First-principles data

PBE predicts that a (001)-oriented surface of CrGeTe2 in Pnnm (thickness t = 8.2 Å) has a density of states within about 0.2 eV of the Fermi energy of 0.247 states/eV per atom, a spin polarisation of the electronic states near the Fermi level of 99.55 % and a maximum local spin moment of 3.445 Bohr magnetons.
PBEsol gives a (100)-oriented surface of SRO in Pnma (thickness t = 8.2 Å) a density of states within about 0.2 eV of the Fermi energy of 0.868 states/eV per atom.
HSE06@PBE gives Zn3S2Te in R3 a computed band-gap energy of 2.02 eV.
LDA gives Ba2SrCaTi4O12 in Imm2 a density of 5.493 g cm⁻³, an average nearest-neighbour interatomic distance of 2.042 angstrom, an a of 5.522 angstrom, a unit-cell edge length b of 15.53 angstrom, a length of lattice vector c of 5.541 angstrom and a mean Sr–neighbor distance (12 nearest neighbors) of 2.725 angstrom.
LAK predicts that a (110)-oriented surface of calcium carbide-I in I4/mmm (thickness t = 16.2 Å) has an ionisation energy of 5.25 eV.
PW91 predicts that Hf3TaSe7Te in P3m1 has a density of states within about 0.4 eV of the Fermi energy of 0.287 states/eV per atom.
PET-MAD-S 1.6 (machine-learned potential) predicts that Y_Hf in HfZrC in Pmn21 (1 of 8 replaced) has a ΔE_sub of 1.06 eV.
LDA predicts that a (11-20)-oriented surface of 9R-zinc sulfide in R3m (thickness t = 7.5 Å) has an average nearest-neighbour interatomic distance of 2.241 angstrom, a film thickness (nucleus to nucleus) of 5.973 angstrom and a minimum interatomic distance of 2.217 angstrom.
revPBE predicts that the (110) surface of NiCuAl2 in P4/mmm (4.1 Å film) (remark: doubtful: it includes the strain energy of another functional's geometry) has an E_surf of 1.16 J m⁻².
PBEsol gives a (11-20)-oriented surface of GaAl2Sb3 in P3m1 (thickness t = 6.6 Å) an electron affinity χ of 4.66 eV.
PET-MAD-S 1.6 (machine-learned potential) predicts that Mg6As2BiSb in Fmm2 has a formation energy per atom of -0.55 eV per atom.
rSCAN predicts that Cd2ZnTe3 in Pm (remark: doubtful: it includes the strain energy of another functional's geometry) has a formation energy per atom of -0.54 eV per atom.